Computed values

## Al3 Sc1 in Pm-3m, no. 221, randomly distributed substitutional Zr on Sc sites, 2.9 defects per 100 lattice sites, i.e. 12% of the Sc sublattice
PBEsol results
crystallographic density Dx: 3.23 g/cm^3
volume change relative to the perfect crystal with the same number of lattice sites (uncertainty at least 0.5 percentage points): -0.3 %

## Ta-N bond cleavage of TaO(OH)2-NHTaO(OH)2 by aqueous HO2⁻ with retention of its O-O bond, as a cluster model of the oxidised surface of a nitride of Ta, 3 additional explicit water molecules, 1 M etchant, pathway in which the metal first binds the incoming group
r²SCAN-D4/SMD//B3LYP-D4 results
remark: this method missed its lab check; includes the metal's uptake of water; the metal may hold too few waters; forms with a further bridge, which can be much lower, were left out
fourth transition-state free energy with respect to infinitely separated reactants (tantalum–nitrogen bond cleavage, 25 °C): -147.4 kJ/mol
ΔGPC relative to isolated reactants (T = 25 °C): -211.9 kJ/mol

## amorphous ternary oxide containing indium and gallium in a mole ratio of 1 to 5, Ga atom (bonded to 4 O; 2.41 Å from the defect) at an O vacancy holding one H (charge -1; as H on metal; the missing O was bonded to 3 Ga; nearest metals Ga at 1.4 Å, Ga at 1.9 Å, Ga at 2.0 Å, Ga at 3.2 Å and Ga at 3.5 Å)
HSE06 on r²SCAN geometries results
remark: such values missed their lab check; a learned potential made the glass; metals trap two of the electrons, and in HSE06 such forms are almost never as stable as charge +1; the sign means little, as η is near 1
⁷¹Ga quadrupolar coupling constant C_Q: -13.4 MHz

## a Si dangling bond (backed by three O) near the interface of SiO2 on Si0.5Ge0.5(001) strained to Si, 3.6 Å into the amorphous SiO2 from interface 2, total charge 0, reaction: Si-H + NH3 → Si-NH2 + H2
RPBE results
remark: one path at one site in one model; the reactants have a lower arrangement; the products have a lower arrangement; not checked against measurements
EFS − EIS: -0.33 eV